Simulation summary

ordered Sr0.5Ca1.5NF (P-4m2) / DD-RSH-CAM / calculated band gap by DD-RSH-CAM: 2.85 eV
Ba2AgAsSe (P63/mmc), neutral Se vacancy / r²SCAN+rVV10 / change of the net moment by a vacancy: 0.77 μB
Nb3MoBS4 (I4/mcm), (100) surface / r²SCAN / surface energy: 0.0 J/m²
RbSc3Th2Se6 (P-3m1) / r²SCAN / energy of formation: -1.8 eV per atom
AgBiO2 (R-3m) / r²SCAN+rVV10 / shear modulus: 17 GPa / Young's modulus: 47 GPa
LaTa2Ru3 (P4/mmm) / r²SCAN / volume: 18 Å³ per atom
Na3TeF (Pm-3m) / HSE06 / calculated least direct gap: 3.58 eV / calculated band gap with spin-orbit coupling: 3.24 eV
CoNi9 (Cmcm) / r²SCAN / net moment: 0.9 μB per atom [experiment: Co0.1Ni0.9 (alloy, fcc, Fm-3m): saturation moment per atom = 0.712 μB (298 K)]
TiNb2Co2NiSi3(110) surface (P21/c), spin-unpolarized / r²SCAN / surface energy: 2.7 J/m²
Zn6In2AlAs3Se6 (Imm2) / r²SCAN / density: 5.16 g/cm³ / cohesive energy: 2.97 eV/atom
NaAgAl2F8 (Amm2) / r²SCAN / depth of the self-trapped hole's level: 3.20 eV / hole self-trapping energy: 1.44 eV
NaTaTe2 (P63/mmc) / r²SCAN / energy of formation: -0.6 eV per atom